DFT results

[LDA] RuSeTe [No. 31], (100) facet, 5.9 Å slab: work function = 5.09 eV
[PBEsol+D3(BJ)] Ge5Si5C2 [No. 6], gallium replacing germanium (site 2 of 5), 1 in every 20 substituted (remark: doubtful: it includes the strain energy of another functional's geometry): substitution energy = 0.42 eV
[PET-OMAD-S (machine-learned potential)] CsRb3 [No. 225]: energy of formation = 0.00 eV per atom
[HSE06] PbGeSSe [No. 31], (100) facet, 4.1 Å slab: calculated band gap = 1.73 eV
[PBE] ZrS [Pmmn], Hf substituting for Zr, under +1% of biaxial strain in the (100) plane, 25% Hf: density of states within about 0.4 eV of the Fermi level = 0.595 states/eV per atom
[r2SCAN] Sn2CGe [No. 31], (100) facet, 5.8 Å slab: work function = 4.47 eV
[PBE] titanium nickel stannide (TiNiSn) [No. 119], iridium replacing nickel, (001)-oriented, in-plane biaxial strain of +0.75%, 1 of 8 sites doped: calculated widest gap near the Fermi level = 0.295 eV, calculated gap between filled and empty levels = 0.000 eV
[MACE-MPA-0+D3(BJ) (machine-learned potential)] zinc-blende CdSe [F-43m], (110) surface, 4.4 Å film: surface energy = 0.39 J/m²
[PBE+D3(BJ)] In2AlGaSb4 [No. 121]: longitudinal speed of sound in a polycrystal = 3.713 km/s, transverse speed of sound in a polycrystal = 2.073 km/s, elastic Debye temperature = 216.1 K
[HSE06] caesium bromide (CsBr) [No. 139], biaxially strained by -1.5% in the (001) plane: calculated widest gap near the Fermi level = 5.458 eV, calculated gap between filled and empty levels = 5.458 eV [measured: unstrained CsBr (CsCl type, Pm-3m): band gap 7.3 eV (mostly low-temperature values)]
[SCAN] Zr2SnPtS8 [C2/m], sheet, 2 layers: ionization potential = 6.78 eV
[PBE] hexagonal gadolinium sesquioxide [No. 164], (0001) facet, 6.0 Å slab: electron affinity = 2.98 eV [measured: Gd2O3 (Ia-3): electron affinity 2.5 eV]
[PBEsol] beta-MoB [Cmcm], neutral B vacancy, 28-atom cell: largest shift of a host atom = 0.033 Å
[PET-OMat-S (machine-learned potential)] MgCd5Te5Se [Cm]: energy of formation = -0.56 eV per atom
[PBE] Fe2TeSO8F2 [No. 5], neutral missing oxygen atom (site 3 of 4), pure-element reservoirs, 28-atom supercell (remark: doubtful: it includes the strain energy of another functional's geometry): defect formation energy = 1.97 eV
[PBE] HfTiC2 [No. 166], (11-20) facet, 8.0 Å slab: mean distance to the nearest neighbour = 2.155 Å, distance between the film's outermost nuclei = 6.316 Å, shortest distance between two atoms = 2.052 Å
[PBE] Sn2Si3C5 [No. 160], neutral missing silicon atom (site 3 of 3), 30-atom supercell (remark: doubtful: the moment doesn't fit the electron count, so bands are partly filled on this k-mesh): calculated widest gap near the Fermi level = 0.286 eV, calculated gap between filled and empty levels = 0.000 eV
[LDA] MgCdZn2S4 [No. 156], neutral missing cadmium atom, 32-atom simulation cell, +1.5% equibiaxial strain parallel to (0001) (remark: doubtful): net spin moment of the cell = 0.000 μB
[PET-OMat-S+D3(BJ) (machine-learned potential)] Al3InGa2As6 [No. 1]: energy of mixing from In2GaAs3 and Al2GaAs3 in the Cc structure = 4.751 meV/atom
[PBE] HfSi5N8 [No. 6], gallium replacing silicon (site 5 of 5), 1 in every 15 substituted (remark: doubtful: the moment doesn't fit the electron count, so bands are partly filled on this k-mesh): net spin moment of the cell = 0.704 μB, largest spin moment on one atom = 0.144 μB
[WC] TiTa2AlC2 [No. 156] (remark: doubtful: it includes the strain energy of another functional's geometry): energy of formation = -0.72 eV per atom
[LDA] Ge3C [No. 156], neutral germanium self-interstitial, 32-atom cell, Ge-rich growth conditions (remark: doubtful: it includes the strain energy of another functional's geometry): defect formation energy = 2.55 eV
[PBE] Sc2Al3InN6 [No. 1]: density = 4.041 g/cm³, mean distance to the nearest neighbour = 1.954 Å, lattice constant a = 5.788 Å, lattice constant b = 5.805 Å, lattice constant c = 6.157 Å, mean distance from In to its 4 nearest neighbours = 2.160 Å
[LDA] rock-salt VC [Fm-3m], (001) surface, 4.1 Å film: density of states within about 0.2 eV of the Fermi level = 0.517 states/eV per atom